## single Na atom on freestanding monolayer 1H-WSe2 with an O_Se substitutional defect in the upper face, adsorption minimum, atom coming from beneath the sheet
r²SCAN+rVV10 results
remark: the spin state depends on the k-mesh
site-projected moment of Na (Hirshfeld scheme): 0.00 Bohr magnetons
net spin magnetization: 1 Bohr magnetons